DFT results

CoIrSi4 [#166], under 1.5 GPa pressure by optB88-vdW => calculated band gap E_g 0.0 eV